DFT results

compound & symmetry & system & functional & result \\
\hline
CaGa2GePd & I4mm & - & PBEsol+SOC & average DOS within approximately ±0.2 eV of the Fermi level 0.320 states/eV per atom \\
Mg4Cd2Y3Ag3 & Imm2 & - & DFT-HSE06 & calculated bandgap energy 0.00 eV \\
AgBa2Ge3Zn4 & P-4m2 & neutral Zn-site vacancy (site 2 of 3), simulation box of 40 atoms & DFT-PBEsol & average DOS within approximately ±0.4 eV of the Fermi level 0.363 states/eV per atom \\
BaF6GaNa & P312 & neutral interstitial Cu, simulation box of 27 atoms & HLE17 & total spin moment per cell 0.992 μ_B; max. atomic spin moment m_s 0.322 μ_B \\